Calculated properties

formula & case & method & remark & reaction energy per molecule relative to the uncoated surface and gas-phase molecules (negative = favorable) [eV] & areal reaction energy ΔE/A (uncoated surface and gas as reference, ΔE < 0 favorable) [eV/nm²] & substrate work function before coating [eV] \\
\hline
clean Cu(111) & ordered monolayer of the alcohol C8H18O (R-OH → RO* + ½ H2, R = octyl), grafting density 4.55 molecules/nm², 1 per simulation cell & rev-vdW-DF2 & not checked against measurements & -0.79 & -3.6 & 5.08 \\